Simulation summary

RPBE + defect scattering theory gives Mo$_{3}$Al$_{8}$ (C2/m, monoclinic) (cell_angle_beta 101) (remark: not checked against measurements; this defect holds the excess only below a site fraction of about 1e-08 at 400 °C; only the initial slope, as a whole at.% may add far less; may not be converged with the cell's size) a residual resistivity per at.% of excess Al (dilute limit, with Mo vacancy as the compensating defect, at the 2a Mo site) of 274 μΩ cm.